Computed values

compound; space group; system; method; result
Cd4SnS3Se2; I4/mmm; at 1 GPa; r2SCAN meta-GGA; "cell length a 3.962 Å; c-axis length 27.98 Å; D_calc 6.219 g/cm³; mean distance to the closest neighbouring atom 2.726 Å; average Cd-site bond length (6 nearest neighbors) 2.791 Å"
Ta3Cu2; I4/mmm; -; EAM (force field); atomic volume 15.8 Å3/atom